{"compound": "Zn2SSe", "space_group": "P3m1", "system": "neutral antisite sulfur on the selenium sublattice (SSe) (site 2 of 2), 32 atoms per supercell", "method": "PBE", "calculated largest eigenvalue gap in the neighborhood of the Fermi level [eV]": 1.358, "calculated E_gap (HOMO-LUMO) [eV]": 1.358}
{"compound": "rhombohedral LaOF", "system": "(11-20)-oriented surface, 4.0 Å thick layer", "method": "PBE", "remark": "doubtful: it includes the strain energy of another functional's geometry", "surface formation energy [J/m^2]": 0.67}
{"compound": "half-Heusler FeVSb", "system": "(110)-oriented surface, 8.2 Å thick layer", "method": "PBE", "remark": "doubtful", "net spin moment [Bohr magnetons per atom]": 0.00}
{"compound": "Sb2As2Se3Te3", "space_group": "Cm", "system": "neutral Te vacancy (site 2 of 3), 30-atom cell", "method": "PBE+D3(BJ)", "mean outward displacement of first-shell atoms from the defect site [Å]": -0.208, "greatest distance moved by any host atom [Å]": 0.308}